Calculated properties

| Compound | System | Method | Remark | C-H distance in the transition state (breaking bond) [Å] | Magnitude of the transition state's imaginary frequency (rigid slab) [cm-1] | Net Bader charge on the adsorbate in the transition state [e] | Zero-point correction to the forward barrier [eV] |
|---|---|---|---|---|---|---|---|
| decomposition of surface-bound CH3CH2OH to surface-bound CH2CH2OH and H on Ru(0001) with 11.8 coadsorbed F atoms per nm² | A = 1.02 nm² | rev-vdW-DF2 | the barrier may be too high, as the path starts above the reactants' lowest state | 1.78 | 522 | 0.16 | -0.13 |
| reaction Ir(MeCp)(cod)* → Ir(cyclo[C(CH2)CHCHCHCH])(cod)* + H* on Ir(211) precovered with 1.1 (MeCp) per nm² | 1.82 nm² cell, cod: 1,5-cyclooctadiene | rev-vdW-DF2 | - | 1.44 | 766 | -0.36 | -0.16 |
| the reaction HCHO* → HCO* + H* on Si-terminated ZrSi2(021) (axes c < a < b) | - | rev-vdW-DF2 | - | 1.63 | 1092 | -1.43 | -0.16 |
| dissociation of adsorbed CH3C(CH2)NCCH3 into adsorbed CH3CNC(CH2)CH2 and H on the Co/Si-terminated CoSi2(110) surface | - | rev-vdW-DF2 | - | 1.48 | 786 | -1.83 | -0.16 |